crystal, theory, Hirshfeld charge on the Ir in the first reactant [e], Cl-Cl distance (reacting bond in the second reactant) [Å], Cl-Cl Mayer bond order (reacting bond in the second reactant), Hirshfeld charge on the Cl at the reaction site in the second reactant [e]
the gas-phase oxidative addition Ir(C2H4)Cp + Cl2 → Ir(C2H4)CpCl2, ωB97X-D3(BJ), 0.16, 1.98, 1.10, 0